Platinum on the aluminum site (Pt_Al) in alpha-Al₂O₃ (space group R3̄c) (charge -2, spin 1/2, about C1 symmetry, nucleus: O with 3 Al at 1.78 to 1.88 Å, 2.54 Å from the atom with the most spin) was studied in r2SCAN on HSE06 geometries (remark: this charge is never the stable one; in a test radical the isotropic part was over 25% off the all-electron value), where its isotropic ¹⁷O HFCC equals -33.3 MHz and its ¹⁷O anisotropic HFCC A_aniso (A∥ = A_iso + 2A_aniso) equals -7.95 MHz. Within PBEsol on HSE06 geometries, tantalum on the hafnium site (Ta_Hf) in orthorhombic HfO₂ (space group Pca2₁) (charge 0, spin 1/2, about C1 symmetry, nucleus: O with 1 Ta at 2.13 Å and 3 Hf at 2.13 to 2.23 Å, 2.13 Å from the atom with the most spin) (remark: the electron may be partly the host's own) is found to have an isotropic ¹⁷O HFCC of 1.51 MHz, a ¹⁷O anisotropic HFCC A_aniso (A∥ = A_iso + 2A_aniso) of -4.28 MHz, a nuclear quadrupole coupling constant of ¹⁷O of -1.84 MHz and an atomic spin population (Voronoi partitioning) of 0.042 electrons. Within DD-PBE0 on HSE06 geometries, hafnium on the silicon site complexed with sulfur on the oxygen site (Hf_Si–S_O) in α-quartz SiO₂ (space group P3₂21) (charge +3, spin 1/2, about C1 symmetry, nucleus: O with 2 Si at 1.62 to 1.63 Å, 2.78 Å from the atom with the most spin) is found to have an isotropic ¹⁷O HFCC of -19.3 MHz, a ¹⁷O anisotropic HFCC A_aniso (A∥ = A_iso + 2A_aniso) of -5.14 MHz, a nuclear quadrupole coupling constant of ¹⁷O of -5.42 MHz and an atomic spin population (Voronoi partitioning) of 0.034 electrons. Manganese on the hafnium site (Mn_Hf) in zircon-type HfSiO₄ (charge 0, spin 3/2, about C2v symmetry, nucleus: O with 1 Si at 1.64 Å, 1 Mn at 1.91 Å and 1 Hf at 2.19 Å, 1.91 Å from the atom with the most spin, mean of 2 alike) was studied in DD-PBE0 on HSE06 geometries, where its isotropic ¹⁷O HFCC equals 2.47 MHz, its ¹⁷O anisotropic HFCC A_aniso (A∥ = A_iso + 2A_aniso) equals 6.02 MHz, its nuclear quadrupole coupling constant of ¹⁷O equals 5.85 MHz and its atomic spin population (Voronoi partitioning) equals -0.079 electrons. Within r2SCAN on HSE06 geometries, boron on the magnesium site complexed with a missing magnesium atom (B_Mg–v_Mg) in rock-salt MgO (charge 0, spin 1/2, about Cs symmetry, nucleus: O with 5 Mg at 2.02 to 2.07 Å, 3.06 Å from the atom with the most spin, mean of 2 alike) (remark: HSE06, which gave the structure, may spread the hole too far; in a test radical the isotropic part was over 25% off the all-electron value) is found to have an isotropic ¹⁷O HFCC of -8.12 MHz and a ¹⁷O anisotropic HFCC A_aniso (A∥ = A_iso + 2A_aniso) of -10.9 MHz. N on O's site next to N on O's site in monoclinic ZrO2 (space group P21/c) (charge +3, spin 1/2, on the O site with 3 Zr at a mean 2.09 Å and the O site with 3 Zr at a mean 2.09 Å, about C1 symmetry, nucleus: O with 4 Zr at 2.10 to 2.39 Å, 2.72 Å from the atom with the most spin) was studied in r2SCAN on HSE06 geometries (remark: in a test radical the isotropic part was over 25% off the all-electron value), where its isotropic ¹⁷O HFCC equals -4.05 MHz and its ¹⁷O anisotropic HFCC A_aniso (A∥ = A_iso + 2A_aniso) equals -1.59 MHz. Magnesium on the hafnium site complexed with tantalum on the hafnium site (Mg_Hf–Ta_Hf) in ordered Hf₀.₅Zr₀.₅O₂ (space group Pc) (polar orthorhombic phase, Hf and Zr in alternate (001) planes, charge 0, spin 1/2, about C1 symmetry, nucleus: O with 1 Hf at 2.06 Å and 2 Zr at 2.06 to 2.17 Å, 2.82 Å from the atom with the most spin) was studied in PBEsol on HSE06 geometries, where its isotropic ¹⁷O HFCC equals -2.42 MHz, its ¹⁷O anisotropic HFCC A_aniso (A∥ = A_iso + 2A_aniso) equals -4.76 MHz, its nuclear quadrupole coupling constant of ¹⁷O equals -1.24 MHz and its atomic spin population (Voronoi partitioning) equals 0.029 electrons. Li on Zn's site next to Sn on Ga's site in InGaZnO4 (space group P2/m) (Ga and Zn ordered in rows, charge +1, spin 1/2, about C1 symmetry, nucleus: O with 2 Ga at 1.91 to 2.12 Å and 2 Zn at 1.97 to 2.01 Å, 2.69 Å from the atom with the most spin) was studied in DD-PBE0 on HSE06 geometries, where its isotropic ¹⁷O HFCC equals -6.68 MHz, its ¹⁷O anisotropic HFCC A_aniso (A∥ = A_iso + 2A_aniso) equals -7.30 MHz, its nuclear quadrupole coupling constant of ¹⁷O equals -2.09 MHz and its atomic spin population (Voronoi partitioning) equals 0.038 electrons.